An ordered alloy with Mn on 1 of 8 Al sites in AlN in P63mc (wurtzite structure, neutral Al7MnN8 cell of symmetry P3m1, in shear on (10-10) along [-12-10], other stresses relaxed) was studied in DFT-r2SCAN, where its strain energy (at 1.4% shear strain) equals 0.5 meV/atom, its strain energy (at 3.5% shear strain) equals 3.2 meV/atom, its strain energy (at 7% shear strain) equals 13.8 meV/atom, its strain energy (at 10.5% shear strain) equals 32.2 meV/atom, its strain energy (at 14% shear strain) equals 57.6 meV/atom and its strain energy (at 17.5% shear strain) equals 88.3 meV/atom.